DFT results

RPBE-D3//r2SCAN+rVV10 predicts that SiMe3Cl adsorbed on α-cristobalite SiO2(101) with 4.9 Si-CH3 per nm² (molecularly adsorbed at 0.61 per nm²) (remark: not checked against measurements) has an E_slab+ads − E_slab − E_ads,free of -0.39 eV. r2SCAN+rVV10 gives PhSH adsorbed on Si(100)-(2×1), with one H on each dimer atom (molecularly adsorbed at 0.85 per nm²) (remark: not checked against measurements) an E_slab+ads − E_slab − E_ads,free of -0.39 eV. rev-vdW-DF2 predicts that CH2CHCHCH2 adsorbed on Ru(10-11) (remark: this method missed its lab check) has a chemisorption or physisorption energy (negative if bound) of -2.75 eV and a reaction energy of formation from gaseous CH4 and gaseous H2 of 2.02 eV. ωB97M-V//r2SCAN+rVV10 gives HBr adsorbed on the hydroxylated α-Al2O3 (0001) surface (15.3 bridging OH nm⁻²) (molecularly adsorbed at 0.73 per nm²) (remark: not checked against measurements; at best metastable, as a reacted form is lower in r2SCAN+rVV10) an E_slab+ads − E_slab − E_ads,free of -0.29 eV. ωB97M-V//r2SCAN+rVV10 predicts that Hf(OtBu)4 adsorbed on hydroxylated monoclinic HfO2(-111), with 2.3 terminal OH and 2.3 bridging OH per nm² (molecularly adsorbed at 0.57 per nm²) (remark: not checked against measurements) has an E_slab+ads − E_slab − E_ads,free of -3.48 eV.